DFT results

SrHfIrAl in F-43m was studied in PET-OMat-S (machine-learned potential), where its volume per atom equals 19.5 Å³/atom.
Ta2O5 in Pmmn (+2% uniaxial strain along [001], other dimensions held) was studied in DSH, where its calculated band-gap energy equals 5.24 eV. In the lab, unstrained Ta2O5 (phase not stated) shows a band gap of 3.9 eV.
Cu2GeSe3 (copper germanium selenide) in Cc was studied in PBEsol, where its softest optical mode frequency at q = 0 (negative if unstable) equals 48.57 cm-1.
Within TASK, Co3ZnC in Pm-3m is found to have a near-Fermi-level density of states (DOS, window half-width ≈ 0.2 eV) of 1.057 states/eV per atom, a spin polarisation near the Fermi level of -72.37 % and a highest spin magnetic moment among all atomic sites of 1.269 μB.
Within r²SCAN+rVV10, ZrMoSe3Te in P3m1 (+1% biaxial strain in the (0001) plane) (remark: without LO-TO splitting) is found to have a highest Γ-point phonon frequency of 322 cm-1.
Within PBEsol, Sn2Sb2Te2Se3 in Cm is found to have a K_0 of 38 GPa.
Within PBEsol, TaW5Nb2 in I4/mmm is found to have a C33 of 448.9 GPa, a C44 of 99.99 GPa, a VRH Poisson's ratio of 0.319, a longitudinal wave velocity of the polycrystalline aggregate of 5.068 km s⁻¹, a polycrystalline transverse sound velocity of 2.615 km s⁻¹ and a Θ_D (elastic) of 344.0 K.
Within r2SCAN, Bi2TlO4F in C2/m (remark: doubtful) is found to have a harmonic mean of the directional hole effective masses of 2.020 m_0.